First-principles data

Q: What does AM05 give for orthorhombic NiSi [No. 62] (-1% uniaxial strain along [010])?
A: The electronic density of states near the Fermi level (within about 0.2 eV) is 0.244 states/eV per atom, the strain energy per atom is 0.228 meV atom⁻¹ and the applied uniaxial stress (σ > 0 for tension) is -0.762 GPa.

Task: estimate the DFT-r2SCAN result for TaWAs2 [No. 25].
Answer: electronic density of states near the Fermi level (within about 0.2 eV) 0.383 states/eV per atom and mean Fermi speed 4.570 10⁵ m/s

Q: What does r²SCAN+rVV10 give for GeSSe [No. 11] (remark: doubtful)?
A: The electronic density of states near the Fermi level (within about 0.2 eV) is 0.058 states/eV per atom.

Q: What does WC give for WNbS2Se2 [No. 156]?
A: The electronic density of states near the Fermi level (within about 0.2 eV) is 0.467 states/eV per atom.

Q: What does rSCAN give for rock-salt LaS [Fm-3m]?
A: The electronic density of states near the Fermi level (within about 0.2 eV) is 0.547 states/eV per atom and the mean Fermi speed is 7.332 10⁵ m/s.

Q: What does DFT-r2SCAN give for LaRu3Si2 [No. 191] (+1.5% biaxial strain in the (0001) plane)?
A: The electronic density of states near the Fermi level (within about 0.2 eV) is 0.772 states/eV per atom.

Q: What does DFT-r2SCAN give for Pb2BiTaO6 [No. 123] (at 9 GPa)?
A: The electronic density of states near the Fermi level (within about 0.2 eV) is 0.200 states/eV per atom.

Task: estimate the DFT-PBEsol result for CrNaO2 [No. 166] (at 10 GPa) (remark: doubtful).
Answer: electronic density of states near the Fermi level (within about 0.2 eV) 0.185 states/eV per atom and spin polarisation near the Fermi level 80.42 %

Q: What does WC give for MoFeB2 [Pmc21] (on the lattice of CrFeB2)?
A: The electronic density of states near the Fermi level (within about 0.2 eV) is 0.605 states/eV per atom, the spin polarisation near the Fermi level is -37.79 % and the largest single-site spin moment (m_max) is 1.052 μ_B.

Task: estimate the DFT-r2SCAN result for GaAs [P63/mmc].
Answer: electronic density of states near the Fermi level (within about 0.2 eV) 0.397 states/eV per atom, mean Fermi speed 7.638 10⁵ m/s and energy difference ΔE with respect to the zincblende phase 438.2 meV atom⁻¹

Q: What does DFT-PBE give for Mg2HgZnO4 [P4mm] (+2.4% shear strain between [110] and [001]) (remark: doubtful)?
A: The electronic density of states near the Fermi level (within about 0.2 eV) is 0.034 states/eV per atom.

Task: estimate the DFT-PBE result for In3NAs2 [No. 156].
Answer: electronic density of states near the Fermi level (within about 0.2 eV) 0.123 states/eV per atom

Q: What does PW91 give for MnMoN2 [P-6m2] (remark: not the ground state)?
A: The electronic density of states near the Fermi level (within about 0.2 eV) is 0.570 states/eV per atom, the mean Fermi speed is 1.632 10⁵ m/s, the spin polarisation near the Fermi level is 47.44 % and the largest single-site spin moment (m_max) is 2.844 μ_B.

Q: What does DFT-PBE give for TlInAsBr [Fmmm]?
A: The electronic density of states near the Fermi level (within about 0.2 eV) is 0.163 states/eV per atom.

Q: What does DFT-PBEsol give for Y2Tl5In [I4/mmm] (remark: doubtful)?
A: The electronic density of states near the Fermi level (within about 0.2 eV) is 0.491 states/eV per atom.

Q: What does DFT-PBEsol give for CoIr2NiAl4 [No. 107]?
A: The electronic density of states near the Fermi level (within about 0.2 eV) is 0.381 states/eV per atom.

Q: What does vdW-DF-cx give for PtPdSTe [No. 160]?
A: The electronic density of states near the Fermi level (within about 0.2 eV) is 0.561 states/eV per atom and the mean Fermi speed is 5.568 10⁵ m/s.

Q: What does r²SCAN+SOC give for Ag3Zn3Ge2 [No. 25]?
A: The electronic density of states near the Fermi level (within about 0.2 eV) is 0.300 states/eV per atom.

Task: estimate the DFT-PBE result for KInCu2O4 [No. 38].
Answer: electronic density of states near the Fermi level (within about 0.2 eV) 0.335 states/eV per atom

Task: estimate the DFT (LDA) result for PtSnWS6 [No. 156].
Answer: electronic density of states near the Fermi level (within about 0.2 eV) 0.165 states/eV per atom

Q: What does DFT-r2SCAN give for CdGa2As2 [No. 65] (at 2 GPa) (remark: doubtful)?
A: The electronic density of states near the Fermi level (within about 0.2 eV) is 0.368 states/eV per atom.

Q: What does DFT-PBEsol give for SnSi3C2Ge2 [No. 25] (+0.75% uniaxial strain along [010])?
A: The electronic density of states near the Fermi level (within about 0.2 eV) is 0.222 states/eV per atom, the strain energy per atom is 0.355 meV atom⁻¹ and the applied uniaxial stress (σ > 0 for tension) is 1.045 GPa.

Q: What does DFT-PBEsol give for NbRu2Co [No. 123]?
A: The electronic density of states near the Fermi level (within about 0.2 eV) is 1.083 states/eV per atom, the mean Fermi speed is 4.054 10⁵ m/s, the GH is 134.0 GPa, the E_VRH is 347.6 GPa, the elastic stiffness constant C11 is 396.1 GPa and the elastic stiffness constant C12 is 221.6 GPa.

Q: What does DFT-PBE give for SnPbSi [No. 12]?
A: The electronic density of states near the Fermi level (within about 0.2 eV) is 0.395 states/eV per atom.

Task: estimate the RPBE result for Sr2HfRuO6 [No. 87] (+1.6% uniaxial strain along [100]).
Answer: electronic density of states near the Fermi level (within about 0.2 eV) 0.292 states/eV per atom, spin polarisation near the Fermi level -99.38 %, largest single-site spin moment (m_max) 1.376 μ_B, strain energy per atom 2.003 meV atom⁻¹ and applied uniaxial stress (σ > 0 for tension) 3.009 GPa

Q: What does RPBE give for B1 InN (-0.75% biaxial strain in the (001) plane)?
A: The electronic density of states near the Fermi level (within about 0.2 eV) is 0.016 states/eV per atom, the strain energy per atom is 1.227 meV atom⁻¹ and the ⟨σ∥⟩ (tension positive) is -1.895 GPa.

Q: What does r²SCAN+rVV10 give for HfTiN2 [P-6m2] (+2% uniaxial strain along [1-100])?
A: The electronic density of states near the Fermi level (within about 0.2 eV) is 0.255 states/eV per atom.

Q: What does DFT-PBE give for Co3Fe [No. 221]?
A: The electronic density of states near the Fermi level (within about 0.2 eV) is 1.049 states/eV per atom, the mean Fermi speed is 3.293 10⁵ m/s, the spin polarisation near the Fermi level is -54.36 % and the largest single-site spin moment (m_max) is 2.583 μ_B.

Task: estimate the DFT (LDA) result for HfTaSSe3 [No. 156].
Answer: electronic density of states near the Fermi level (within about 0.2 eV) 0.429 states/eV per atom

Q: What does r²SCAN+rVV10 give for Ag4CuAl5 [No. 187]?
A: The electronic density of states near the Fermi level (within about 0.2 eV) is 0.216 states/eV per atom.

Task: estimate the DFT-PBEsol result for TiNbSiGe [No. 25] (+1% biaxial strain in the (001) plane).
Answer: electronic density of states near the Fermi level (within about 0.2 eV) 0.564 states/eV per atom, strain energy per atom 3.198 meV atom⁻¹ and ⟨σ∥⟩ (tension positive) 3.330 GPa

Q: What does DFT-r2SCAN give for TiTa2Si6 [No. 21] (-1% uniaxial strain along [010])?
A: The electronic density of states near the Fermi level (within about 0.2 eV) is 0.221 states/eV per atom, the strain energy per atom is 1.665 meV atom⁻¹ and the applied uniaxial stress (σ > 0 for tension) is -3.762 GPa.